{"compound": "germanium monoxide", "system": "2D sheet", "method": "r2SCAN", "ionization potential [eV]": 5.88}
{"compound": "GaSbSe2Te", "system": "2D sheet", "method": "r2SCAN", "remark": "doubtful", "ionization potential [eV]": 5.51}
{"compound": "Sc2PCl2I", "system": "2D sheet", "method": "HSEsol", "ionization potential [eV]": 5.00}
{"compound": "Bi2Sb4Te9", "system": "sheet, +2% biaxial strain in its plane", "method": "PBE", "ionization potential [eV]": 5.22}
{"compound": "ordered SnS0.5Se0.5", "system": "2D sheet", "method": "HSE06@PBE", "ionization potential [eV]": 4.40}
{"compound": "molybdenum ditelluride", "system": "2D sheet", "method": "HSE06", "ionization potential [eV]": 5.23}
{"compound": "tungsten disulfide", "system": "2D sheet, biaxial in-plane strain ε = -2%", "method": "HSE06", "ionization potential [eV]": 6.01}
{"compound": "ordered WS0.5Se1.5", "system": "2D sheet, +3% in-plane uniaxial strain perpendicular to the shortest lattice vector", "method": "SCAN", "remark": "doubtful", "ionization potential [eV]": 5.35}
{"compound": "Ge2CO2", "system": "sheet, -1.5% biaxial strain in its plane", "method": "PBEsol", "ionization potential [eV]": 7.54}
{"compound": "GST124", "system": "2D sheet, uniaxially strained by +2% along a shortest lattice vector", "method": "PBE", "remark": "doubtful", "ionization potential [eV]": 4.59}
{"compound": "WSeTe", "system": "2D sheet, biaxial in-plane strain ε = +1.2%", "method": "PBEsol", "ionization potential [eV]": 4.88}
{"compound": "germanium telluride", "system": "2D sheet", "method": "LDA", "ionization potential [eV]": 4.28}